Calculated properties

Formula  Space group  System  Method  Ionization energy [eV]  measured
monoclinic Ca3HfZr2N6  C2/m, no. 12  (100) slab, 14.1 Å thick  r2SCAN+rVV10  3.43  -
CdF2  P42/mnm  (110) surface, 7.2 Å film  r2SCAN meta-GGA  8.56  CdF2 (Fm-3m): ionisation energy = 11.7 eV (photoemission threshold, UPS)